Task: estimate the r²SCANh result for mercury tungstate (HgWO4) (C2/c).
Answer: computed bandgap 3.55 eV

Task: estimate the GW (G₀W₀@HSE06) result for half-Heusler TiPdSn (start: HSE06).
Answer: computed bandgap 0.73 eV

Q: What does HSE06 give for Sr3Sc2O5Cl2 (I4/mmm)?
A: The computed bandgap is 5.80 eV.

Task: estimate the HSE06 result for Cr2 Hf1 Mg1 N4 (P2/m).
Answer: computed bandgap 2.31 eV